We ran r2SCAN+rVV10 on Dy2GaSn (P21/m) and found that its enthalpy of formation is -0.8 eV/atom.
When BiGa₂P (I4̄2d) is calculated with DFT-r2SCAN, the enthalpy of formation is -0.2 eV/atom.
When La5Mo2O12 (C2) is calculated with r2SCAN+U, the K0 is 136 GPa.
When AuSc₃N (Imma) (temperature: 300, grain: 20, mass of: Au, mass: 45.0) is calculated with Boltzmann equation in r2SCAN, with Au's mass set to 45 (remark: without scattering by electrons; metallic, and in good metals electrons carry most of the heat; the lattice part leaves out scattering by electrons, so may be too high), the directionally averaged κL at 300 K from the r2SCAN phonon BTE with one element's mass altered is 7.32 W/m·K, the r2SCAN Boltzmann-transport lattice thermal conductivity κl along the best-conducting direction at 300 K after mass substitution on one element is 7.69 W/m·K, the κ_lat along the lowest-conductivity axis (T = 300 K, BTE, r²SCAN, mass of one atomic species changed) is 6.99 W/m·K, the κL,max/κL,min at 300 K (r²SCAN, BTE, mass of one element modified) is 1.10, the direction-averaged κL at 300 K without isotope scattering (r2SCAN phonon BTE, modified atomic mass for one element) is 7.32 W/m·K and the κL along a at 300 K (BTE, r2SCAN, one element's mass modified) is 6.99 W/m·K.